First-principles data

## ZrTiO4 (Cm, monoclinic)
DFT-LDA results
orientationally averaged effective hole mass (harmonic average): 1.662 mₑ